{"formula": "O vacancy near the monoclinic-ZrO2(001)/amorphous-SiO2 interface", "case": "distance from interface 1 into m-ZrO2: 1.5 Å, site bonded to 3 zirconium atoms", "xc": "HISS", "remark": "one site in one model; the same calculation in HSE06 missed its lab check", "trap level E_t(+1/0) above E_V of monoclinic ZrO2 [eV]": 4.63, "trap level E_t(0/-1) above E_V of monoclinic ZrO2 [eV]": 5.51}